First-principles data

Zr₄N₅ [R3̄m, no. 166], compare: structure
functional: BEEF-vdW against the same structure relaxed again
BEEF-vdW energy relative to the lower-energy structure reported in its trial: 87 meV/atom

Y₂TeSe [R3̄m, no. 166], compare: structure
functional: BEEF-vdW against the same structure relaxed again
BEEF-vdW energy relative to the lower-energy structure reported in its trial: 40 meV/atom